Computed values

Task: estimate the HSE result for vanadium-site Ni in hafnium vanadium hydride HfV$_{2}$H$_{4}$ (space group I4$_{1}$/a) (25% Ni doping).
Answer: density of states within about 0.4 eV of the Fermi level 0.308 states/eV per atom

Task: estimate the r²SCAN result for a (111) slab of titanium telluride Ti$_{3}$Te (space group Pm$\bar{3}$m) (7.1 Å thick).
Answer: work function 3.81 eV

Task: estimate the r²SCAN result for a (100) slab of Rh$_{8}$Co intermetallic (space group I4/mmm) (8.0 Å thick) (remark: not the ground state; doubtful).
Answer: magnetic moment 0.44 μB per atom

Task: estimate the PET-OMat-S (machine-learned potential) result for Bi-site Pb in Pt$_{5}$GaBi intermetallic (space group P4/mmm) (1 of 4 replaced).
Answer: substitution energy 0.05 eV